DFT results

We ran HSE06-D3(BJ)//r2SCAN+rVV10 on the reaction Br* + H* → HBr(g) (recombinative desorption) at the two atoms of one dimer (Ge-Br and Ge-H) on otherwise H-saturated Ge(001)(2×1) (in-plane supercell area 2.56 nm²) (remark: r2SCAN+rVV10 missed its lab check on barriers; the saddle may be that of another motion) and found that its activation barrier is 1.94 eV, its reverse activation energy from the adsorbed products is 0.03 eV and its max(Ej − Ei) over all states i and later states j of the reaction path, including the desorbed state is 2.31 eV.

We ran rev-vdW-DF2 on RuH(PF3) adsorbed on Al-terminated RuAl(100) (remark: this method missed its lab check) and found that its E_form using solid Ru and HF, PH3 and H2 gases as references is -2.43 eV.

We ran ωB97M-V/SMD//B3LYP-D4 with 12 explicit outer waters and a learned potential's vibrations on the aqueous conversion of [MoO3(C2H4NO2)]⁻ (trigonal bipyramidal, singlet, ligand bound by 1 O on N and 1 carbonyl O, protonated at amide N) to [MoO3(C2H4NO2)(H2O)]⁻ (octahedral, singlet, ligand bound by 1 O on N and 1 carbonyl O, protonated at amide N) (balanced by liquid water; ligand, in any protonation state: acetohydroxamate) (remark: not checked against measurements; unsure by about 10 kJ/mol) and found that its standard free energy change ΔG° at 25 °C is 9.0 kJ mol⁻¹.

When a free-standing (001) film of 3 cation layers cut from monoclinic (P21/c) HfO2 (bare) is calculated with HSE06 on r2SCAN+rVV10 geometries (remark: this method missed its lab check; it may have no barrier to the lower form; only metastable; the k-mesh can miss a band edge), the ionization energy (IE) from the bulk VBM to the higher of the two faces' vacuum levels is 8.58 eV and the depth of the bulk valence band maximum below the lower of the two surface vacuum levels is 8.35 eV.

We ran PBEsol on a (100)-oriented TiO2/GeO2 superlattice in the rutile structure (alternating layers 2 and 1 cation planes thick, mechanically free) (remark: not checked against measurements) and found that its formation energy from 0.667 rutile TiO2 and 0.333 rutile GeO2 is -1.8 meV per formula unit.

We ran r2SCAN+rVV10 on a free-standing (110) film of 4 cation layers cut from rutile (P42/mnm) SnO2 (bare) (remark: the same calculation in HSE06 missed its lab check; the k-mesh can miss a band edge) and found that its bulk-referenced ionization potential (average of the two surfaces) is 8.32 eV.

We ran DD-PBE0 on HSE06 geometries on Zr on Si's site next to interstitial O in alpha-quartz SiO2 (P3221) (charge +2, spin 1, about C1 symmetry, nucleus: O with 2 Si at 1.57 to 1.65 Å, 3.31 Å from the atom with the most spin) and found that its isotropic ¹⁷O hyperfine constant A_iso is -3.04 MHz, its A_dip(¹⁷O) (A∥ = A_iso + 2A_dip) is -1.14 MHz, its CQ(¹⁷O) is -5.30 MHz and its local spin population from Voronoi analysis is 0.009 electrons.

We ran r2SCAN molecular dynamics on one impact of a neutral 25 eV Ar atom on bare Ru(0001) slab (normally incident on a substrate at 0 K, aimed 0.1 Å off the center of the widest hollow among the outermost atoms, along a line 1.46 and 1.58 Å from two top-layer ruthenium atoms, depths from the outermost substrate atom, negative on the vacuum side) (remark: one trajectory, not a mean) and found that its instantaneous slab kinetic energy (t = 177.2 fs) is 5.91 eV.

We ran scalar-relativistic LDA on a pair of neutral C and Sb atoms in vacuum (state: lowest found, energy reference: free atoms) (remark: not checked against measurements) and found that its E_int at R = 0.2 Å is 5864.6 eV, its E_int at R = 0.25 Å is 3653.9 eV, its E_int at R = 0.3 Å is 2397.1 eV, its E_int at R = 0.35 Å is 1654.6 eV, its E_int at R = 0.4 Å is 1192.4 eV and its E_int at R = 0.45 Å is 880.8 eV.

When a Zn atom (with a share of the trapped electrons; neighbours O at 1.92, 1.94 and 2.02 Å; nearest metal In at 2.64 Å; 1.94 Å from the defect) at an O vacancy holding one H (charge -1; as H on metal; the missing O was bonded to 1 In, 1 Ga and 1 Zn; nearest metals In at 1.5 Å, Ga at 1.7 Å, Zn at 1.9 Å, Zn at 3.4 Å and Zn at 3.4 Å) in amorphous InGaZnO4 of low density (5.24 g/cm³) is calculated with r2SCAN ΔSCF (remark: not checked against measurements; a learned potential made the glass; metals trap two of the electrons, and in HSE06 such forms are almost never as stable as charge +1; without the cell's charged background, about 0.2 eV higher per unit of positive charge), the Zn 2p core-level binding energy shift relative to the Zn average in the defect-free film is -0.20 eV.

We ran harmonic transition-state theory on r2SCAN+rVV10//rev-vdW-DF2 on the bond scission of adsorbed SiCl2CH3 that gives SiClCH3* and Cl* on iridium (111) (remark: the same calculation in rev-vdW-DF2 missed its lab check on barriers) and found that its log10(k1/s⁻¹), forward step, T = 200 °C is 9.7, its log10(k1/s⁻¹), forward step, T = 300 °C is 10.2, its log10(k1/s⁻¹), forward step, T = 400 °C is 10.5 and its log10 kb (s⁻¹ per site, unit coverages) at 300 °C is 5.2.

When the Σ27 (115)[1-10] symmetric tilt grain boundary in bcc Mo is calculated with r²SCAN, the minimum Mo–Mo separation is 2.48 Å.

We ran HSE06 on the point defect W_i in α-aluminum oxide (lowest-energy configuration for each charge state) (remark: not checked against measurements) and found that its (2+/1+) CTL above the VBM is 5.44 eV, its pressure coefficient of the (+2/+1) charge transition level with respect to the valence band edge is -8 meV/GPa and its rate of change with pressure of EC − ET for the (+2/+1) level is 59 meV/GPa.

When the point defect Va_O in beta-gallium(III) oxide (C2/m) (O site with 4 Ga ligands, mean bond length 2.01 Å, net spin moment 0 μB when the charge is +2 and 1 μB when it is +1, metastable geometry at charge +1) is calculated with HSE06 (remark: one charge is never the lowest (negative U); such values missed their lab check), the E_rel (q = +2, from the q = +1 geometry) is 1.05 eV, the SHR in charge state +2, from the geometry of charge state +1 is 30, the 1D effective phonon energy ħΩ, charge +2, +2/+1 CCD is 28 meV and the 1D effective phonon energy ħΩ, charge +1, +2/+1 CCD is 22 meV.

We ran rev-vdW-DF2//r2SCAN+rVV10 on a full inhibitor layer of butylphosphonic acid (bound by BuPO3H2 + OH* → PC4H10O3* + H2O) on OH-terminated amorphous Ta2O5 (4.7 OH nm⁻²) (inhibitor coverage 4.7 nm⁻² (molecules), 1.27 nm² cell) (remark: r2SCAN+rVV10 missed its lab check on layers' densities and losses; one patch of a glass that a learned potential made; sensitive to the site; the slab has a lower form) and found that its average reaction energy per molecule is -1.07 eV and its reaction energy of putting back the most weakly held molecule is -0.81 eV.

We ran harmonic transition-state theory on rev-vdW-DF2 on the CH2C(O)CH2O + O → CH2C(O)CHO + OH reaction with all species adsorbed on Cu(111) (remark: this method missed its lab check on barriers) and found that its log10(kf/s⁻¹) at 200 °C, per site at unit coverages is 2.9, its log10(kf/s⁻¹) at 300 °C, per site at unit coverages is 4.7, its log10(kf/s⁻¹) at 400 °C, per site at unit coverages is 6.0 and its log10 kb (s⁻¹ per site, unit coverages) at 300 °C is 1.6.

When gaseous SiF3I (name: trifluoroiodosilane) is calculated with ωB97M-V//ωB97X-D3(BJ), the energy of the relaxed cation relative to the cation at the neutral geometry is -0.41 eV.

We ran HSE06 on the point defect Va_Si in 4H-silicon carbide (P63mc) (4H polytype, charge -3, spin 1/2, on the quasi-cubic site of Si, about Cs symmetry, nucleus: C with 3 Si at 1.78 to 1.79 Å, 3.39 Å from the atom with the most spin, mean of 2 alike) and found that its A_iso(¹³C) is 12.2 MHz, its ¹³C anisotropic hyperfine parameter b (A∥ = a + 2b) is 6.07 MHz, its local spin population from Voronoi analysis is 0.062 electrons, its integrated s spin density inside the atomic PAW sphere is 0.003 electrons and its integrated p spin density inside the atomic PAW sphere is 0.033 electrons.

When an O atom (bonded to 4 In; 3.14 Å from the defect) at an O vacancy (charge 0; the missing O was bonded to 2 In and 1 Ga; nearest metals In at 1.7 Å, In at 1.7 Å, Ga at 2.6 Å, Ga at 3.1 Å and Ga at 3.3 Å) in In-Ga-O in the amorphous phase (In:Ga at. ratio 2:1) is calculated with HSE06 on r2SCAN geometries (remark: such values missed their lab check; a learned potential made the glass; it may ionize in a larger cell), the nuclear quadrupole coupling constant C_Q of ¹⁷O is 2.78 MHz.

We ran PBEsol on non-polar orthorhombic Hf0.5Zr0.5O2 (space group Pbcn) doped with 37.5 cat.% Ti (stress-free, Ti12Hf10Zr10O64 SQS supercell, one configuration) (remark: not checked against measurements) and found that its E − E_mono is 59.9 meV per formula unit.

When gaseous SiFBr2I (name: dibromofluoroiodosilane) is calculated with binary-encounter-Bethe (BEB) theory on Hartree-Fock orbitals with an ωB97M-V threshold (remark: not checked against measurements), the Maxwell-averaged electron ionisation rate coefficient ⟨σv⟩ at Te = 2 eV is 4.1e-16 m³/s, the Maxwell-averaged electron ionisation rate coefficient ⟨σv⟩ at Te = 3 eV is 3.5e-15 m³/s, the Maxwell-averaged electron ionisation rate coefficient ⟨σv⟩ at Te = 5 eV is 2.3e-14 m³/s and the Maxwell-averaged electron ionisation rate coefficient ⟨σv⟩ at Te = 10 eV is 1.2e-13 m³/s.

We ran r²SCAN on interstitial H in β-Si3N4 (P63/m) (in its lowest form at each charge) (remark: not checked against measurements) and found that its (1+/1-) CTL above the VBM is 2.67 eV, its pressure coefficient of the (+1/-1) charge transition level with respect to the valence band edge is 7 meV/GPa and its rate of change with pressure of EC − ET for the (+1/-1) level is 7 meV/GPa.

We ran r2SCAN+rVV10 on a full inhibitor layer of 1-octanethiol (bound by OctSH → C8H17S* + ½ H2) on TiN(100) (clean surface) (inhibitor coverage 5.6 nm⁻² (molecules), 1.78 nm² cell) (remark: the layer may not be full) and found that its work function is 3.75 eV.

When non-defect Zn-O bond near the interface of a-InGaZnO4 covered by a-HfO2 (0.4 Å into the amorphous HfO2 from interface 1, total charge 0, reaction: among the atoms of Zn-O + HF, a step that breaks Ga-O, Ga-O, Zn-O, Zn-O, O-H, Hf-O and Hf-O and forms Zn-O, O-H and Hf-O) is calculated with r²SCAN (remark: one path at one site in one model; not checked against measurements), the EIS relative to neutral site + HF(g) is -1.30 eV and the ΔEFS vs. neutral site + HF(g) is -1.46 eV.

We ran PBEsol on r2SCAN geometries on interstitial Mg in Si-rich a-SiN:H (13 at.% H) (defect charge +2, EF at mid-gap, mean over cells (lowest-energy site in each)) (remark: not checked against measurements; the glass is a bond-switching model) and found that its insertion energy relative to bulk Mg is 0.58 eV and its solution energy with a gas-phase Mg atom as reference is -1.13 eV.

We ran harmonic transition-state theory on RPBE//rev-vdW-DF2 on the Rh(CH2CHCH2)(CO)2 + O → Rh(CH2CHCH)(CO)2 + OH reaction with all species adsorbed on Rh(111) and found that its log10(kf/s⁻¹) at 200 °C, per site at unit coverages is -4.4, its log10(kf/s⁻¹) at 300 °C, per site at unit coverages is -1.5, its log10(kf/s⁻¹) at 400 °C, per site at unit coverages is 0.6 and its log10 kb (s⁻¹ per site, unit coverages) at 300 °C is 3.2.

When the point defect Al_Zr in zirconium trialuminide (I4/mmm) (tetragonal D0₂₃ phase, Pearson symbol tI16) is calculated with r2SCAN + defect scattering theory (remark: not checked against measurements), the Tr(Δρ0)/(3c) (c → 0) is 41.1 μΩ cm per at.%, the specific residual resistivity along the a axis (dilute limit) is 30.7 μΩ cm per at.% and the out-of-plane (c-axis) residual resistivity per at.%, dilute limit is 61.8 μΩ cm per at.%.

When an O atom (in ClMoO2; bonded to Mo, and to Si of the surface) of the adsorbed product of the step MoO2Cl2 → MoO2Cl* + Cl* on clean Si(100)-p(2×2) with buckled dimers (surface coverage 0.85 nm⁻²) is calculated with r2SCAN on r2SCAN+rVV10 geometries (remark: the product may have lower forms; less sure, as electrons probably drifted into a level that the hole pulls down), the atoms-in-molecules (AIM) charge on O with the core vacancy present and its charge counted is -0.84 e and the adsorbate Bader electron gain in the core-hole state (overstates charge transfer) is 0.42.

When TaOsTe4 (Pmn21) (r2SCAN structure, axes a < b < c) is calculated with r2SCAN with spin–orbit coupling (remark: without dispersion, so weakly bound layers or chains may lie too far apart), the ρ₀λ product along a (constant mean free path approximation) is 26.2 ×10⁻¹⁶ Ω m², the (ρ₀λ)_b, constant mean free path is 136 ×10⁻¹⁶ Ω m², the ρ₀λ product along c (constant mean free path approximation) is 343 ×10⁻¹⁶ Ω m² and the resistivity times electron mean free path (same λ for all states, from the directional mean of the conductivity) is 61.9 ×10⁻¹⁶ Ω m².

We ran HSE06 on the (Va_Si + P_Ge) complex in zinc-blende SiGe (F-43m) (ordered alloy, lowest-energy configuration for each charge state) (remark: it may have changed its form; not checked against measurements) and found that its (+1/0) charge transition level above the VBM at -1% strain under uniaxial stress along [110], most favorable defect orientation is 0.014 eV.

We ran PBEsol ΔSCF on r2SCAN geometries on the point defect Al_Si in disilicon dinitride oxide (Cmc21) (charge -1, atom: O with 1 Si at 1.58 Å and 1 Al at 1.72 Å, 1.7 Å from the defect) (remark: such values missed their lab check) and found that its EB(O 1s) − EB(O 1s, perfect crystal) is -1.73 eV.

We ran r2SCAN (VASP) on tellurium on an arsenic site at an antiphase domain boundary lying on (110) in gallium arsenide (F-43m) (laterally displaced from the ideal structure, net charge +1 e (e > 0)) (remark: not checked against measurements) and found that its E_seg at the site nearest the fault plane, negative for binding is 0.177 eV and its segregation energy at the lowest-energy site near the fault (negative = bound) is 0.002 eV.